Computed values

Cl* on Si-terminated TaSi<sub>2</sub>(10-12) with CH<sub>3</sub>* preadsorbed at a coverage of 7.9 nm⁻², surface cell area 1.53 nm²
functional: rev-vdW-DF2
remark: the surface itself rearranges; the layer has a lower arrangement that the search missed
shortest adsorbate-to-substrate Cl–Ta bond distance: 2.50 Å